Simulation summary

[DFT-HSE06] Cu3Ni3Sn2 (space group Fmmm): average DOS within approximately ±0.2 eV of the Fermi level = 0.395 states/eV per atom
[r²SCAN-L] ThSi2-type YSi2 (space group I41/amd, No. 141), +1% isotropic strain within the (001) plane: average DOS within approximately ±0.2 eV of the Fermi level = 0.436 states/eV per atom, ΔE vs. the undeformed cell = 0.946 meV/atom, mean in-plane stress (negative in compression) = 0.793 GPa
[DFT-HSE06] TiCu3Zn4 (space group P4/mmm, No. 123): average DOS within approximately ±0.2 eV of the Fermi level = 0.459 states/eV per atom
[DFT-r2SCAN] In3Sn (space group Pm-3m) (remark: doubtful): average DOS within approximately ±0.2 eV of the Fermi level = 0.419 states/eV per atom
[DFT-HSE06] Sr2IrCu (space group R3m): average DOS within approximately ±0.2 eV of the Fermi level = 0.528 states/eV per atom, average Fermi velocity = 2.501 10⁵ m/s
[DFT-r2SCAN] NiAu7 (space group Fm-3m, No. 225): average DOS within approximately ±0.2 eV of the Fermi level = 0.362 states/eV per atom
[DFT-r2SCAN] AgAl4 (space group C2/m, No. 12): average DOS within approximately ±0.2 eV of the Fermi level = 0.333 states/eV per atom, direction-averaged Drude plasma frequency = 9.141 eV, orientationally averaged ρλ figure of merit = 7.649 10⁻¹⁶ Ω m²
[r²SCAN+rVV10] Hf2PtSe4Te2 (space group P3m1, No. 156): average DOS within approximately ±0.2 eV of the Fermi level = 0.104 states/eV per atom, Hill shear modulus = 23.00 GPa, Hill Young's modulus EH = 56.48 GPa, C11 = 117.6 GPa, C12 = 28.11 GPa, C13 = 12.27 GPa
[DFT-HSE06] HfCo2B2 (space group I4/mmm, No. 139): average DOS within approximately ±0.2 eV of the Fermi level = 0.241 states/eV per atom
[optB88-vdW] RuPtAl2 (space group P4/mmm, No. 123): average DOS within approximately ±0.2 eV of the Fermi level = 0.193 states/eV per atom, average Fermi velocity = 6.848 10⁵ m/s, Hill shear modulus = 104.1 GPa, Hill Young's modulus EH = 266.5 GPa, C11 = 338.5 GPa, C12 = 133.7 GPa
[DFT-PBEsol] Ta4ZnGeC2 (space group P-6m2, No. 187), in the unit cell of V4ZnGeC2: average DOS within approximately ±0.2 eV of the Fermi level = 0.420 states/eV per atom
[DFT-HSE06] CoCuAl2 (space group P4/mmm, No. 123): average DOS within approximately ±0.2 eV of the Fermi level = 0.299 states/eV per atom, average Fermi velocity = 7.616 10⁵ m/s
[DFT-PBEsol] LaNiGa3 (space group I4mm, No. 107): average DOS within approximately ±0.2 eV of the Fermi level = 0.499 states/eV per atom, direction-averaged Drude plasma frequency = 4.647 eV, in-plane Drude plasma frequency = 4.782 eV, intraband plasma frequency ωp (E ∥ c) = 4.365 eV, orientationally averaged ρλ figure of merit = 13.20 10⁻¹⁶ Ω m², bulk resistivity × MFP, basal plane = 12.52 10⁻¹⁶ Ω m²
[MS-PBEl] MnNi3Ga2 (space group P-3m1, No. 164), +0.75% isotropic strain within the (0001) plane: average DOS within approximately ±0.2 eV of the Fermi level = 0.593 states/eV per atom, spin polarization near EF = -25.86 %, maximum site-projected spin moment = 3.726 μ_B
[DFT-r2SCAN] Nb5Pb (space group Cmmm, No. 65): average DOS within approximately ±0.2 eV of the Fermi level = 0.789 states/eV per atom, Hill shear modulus = 55.38 GPa, Hill Young's modulus EH = 149.3 GPa, Poisson's ratio (Hill) = 0.348, longitudinal wave velocity of the polycrystalline aggregate = 4.915 km s⁻¹, polycrystalline transverse sound velocity = 2.371 km s⁻¹
[r²SCAN+SOC] ZrSi2-type HfSi2, under an applied pressure of 8 GPa: average DOS within approximately ±0.2 eV of the Fermi level = 0.190 states/eV per atom
[DFT-HSE06] Cu2Au (space group Cmcm, No. 63): average DOS within approximately ±0.2 eV of the Fermi level = 0.228 states/eV per atom
[r²SCAN+rVV10] TaNi2Ga (space group P4/mmm): average DOS within approximately ±0.2 eV of the Fermi level = 0.660 states/eV per atom, average Fermi velocity = 4.858 10⁵ m/s
[DFT-HSE06] AgSb (space group Fm-3m, No. 225): average DOS within approximately ±0.2 eV of the Fermi level = 0.450 states/eV per atom, average Fermi velocity = 12.67 10⁵ m/s
[r²SCAN+SOC] NbPdAl (space group I4mm, No. 107): average DOS within approximately ±0.2 eV of the Fermi level = 0.325 states/eV per atom, average Fermi velocity = 5.260 10⁵ m/s
[DFT-PBEsol] Sc4SnN2Se (space group P-6m2, No. 187): average DOS within approximately ±0.2 eV of the Fermi level = 0.355 states/eV per atom, Hill shear modulus = 88.13 GPa, Hill Young's modulus EH = 214.2 GPa, C11 = 242.9 GPa, C12 = 67.27 GPa, C13 = 65.09 GPa
[WC] CoMoN2 (space group P63mc, No. 186): average DOS within approximately ±0.2 eV of the Fermi level = 0.924 states/eV per atom, spin polarization near EF = -48.15 %, maximum site-projected spin moment = 1.988 μ_B
[SG4] SrPdP (space group I41md), -1.5% uniaxial strain along [100]: average DOS within approximately ±0.2 eV of the Fermi level = 0.416 states/eV per atom, ΔE vs. the undeformed cell = 1.433 meV/atom, axial stress under uniaxial loading (tensile positive) = -1.408 GPa
[optB88-vdW] BaLa2Se3 (space group P-3m1, No. 164): average DOS within approximately ±0.2 eV of the Fermi level = 0.476 states/eV per atom